DFT results

Cr diffusing interstitially in hexagonal La$_{2}$O$_{3}$ (charge state +3, unpaired electrons: 3) was studied in HSE (remark: The lowest form's or the saddle's largest moves, in the smaller cell and then in HSE06, add up to over 0.8 Å, so HSE06's value is less sure), where its migration energy for two-dimensional diffusion in the (0 0 1) plane equals 1.32 eV. Mn$_{2}$Nb$_{2}$O$_{7}$(021) in C2/m, no. 12 (O termination above O) was studied in r2SCAN+U, where its E$_{surf}$ equals 0.7 J m-2. Within r²SCAN, S$_{2}$Sc$_{4}$Se(0001) in R$\bar{3}$m, no. 166 (Sc termination above S) is found to have an E$_{surf}$ of 1.3 J m-2. Within HSE, the Cl–B complex (Cl$_\text{C}$–B$_\text{C}$) in 4H-CSi (remark: shallow levels aren't counted) is found to have a most positive stable charge state of 2 e and a lowest charge at which the defect is stable of -2 e. A Te monovacancy in AgAlCdTe$_{3}$ in Cm, no. 8 (Wyckoff position 2a (0.5, 0, 0.26)) was studied in r2SCAN+rVV10 with HSE06 band edges, where its N$_{unpaired}$ (q = 0) equals 0.00, its N$_{unpaired}$ (q = -1) equals 1 and its N$_{unpaired}$ (q = -2) equals 0.00. Within r2SCAN with HSE06 band edges, Cl incorporated on the O sublattice in O$_{6}$ScY$_{3}$ in Ia$\bar{3}$, no. 206 (at the allowed chemical potentials that minimize its formation energy) is found to have an E$_{form}$ at the VBM (q = +1) of -2.67 eV and an E$_{form}$ at the VBM (q = -1) of 6.92 eV. Within r2SCAN+U, Cr$_{7}$O$_{24}$P$_{6}$(010) in P$\bar{1}$, no. 2 (O (out of CrO$_{3}$) termination above CrO$_{2}$ (out of CrO$_{3}$) and P) is found to have a sphere-integrated magnetisation of the outermost chromium atoms of 2.29 μB. the NiHoB4(101) surface in I4/mmm (outermost layer half a layer of B, subsurface Ho) was studied in r²SCAN, where its vacuum work function equals 3.9 eV. Within r²SCAN, the (100) surface of Ba3Cu3Sc4O12 in I4/mcm (ending in 2 O over Ba and, on the other side, ending in 2 O over Cu) is found to have an avg. surface energy γ$_{s}$ of 1.32 J m-2, a height of occupied surface states above the valence-band maximum (VBM) of 0.35 eV, a bulk CBM minus lowest unoccupied surface-state energy of 0.36 eV and a mean tensile surface stress τ (in-plane average) of 1.6 N/m. The Ti–C complex (Ti$_\text{Mo}$–C$_\text{S}$) in 2H-MoS$_{2}$ in P6$_{3}$/mmc, no. 194 was studied in r²SCAN, where its E$_{bind}$ (positive = bound) for (C$_\text{S}$-Ti$_\text{Mo}$)$^{0}$ formed from C$_\text{S}^{0}$ + Ti$_\text{Mo}^{0}$ equals -0.06 eV, its E$_{bind}$ (positive = bound) for (C$_\text{S}$-Ti$_\text{Mo}$)$^{-}$ formed from C$_\text{S}^{0}$ + Ti$_\text{Mo}^{-}$ equals -0.08 eV and its E$_{bind}$ (positive = bound) for (C$_\text{S}$-Ti$_\text{Mo}$)$^{2-}$ formed from C$_\text{S}^{0}$ + Ti$_\text{Mo}^{2-}$ equals -0.20 eV. Within PBE0, the Ge–Al complex (Ge$_\text{Y}$–Al$_\text{Y}$) in cubic O$_{3}$Y$_{2}$ in Ia$\bar{3}$, no. 206 (remark: some electrons of Al_Y–Ge_Y(-3) may be the host's own) is found to have an E(-/3-) - E$_{VBM}$ of 5.68 eV. Antisite B on the P sublattice in wurtzite BP in P6$_{3}$mc, no. 186 (at the allowed chemical potentials that minimize its formation energy) was studied in r2SCAN with HSE06 band edges (remark: further charges may be stable), where its defect formation energy at mid-gap equals 2.40 eV.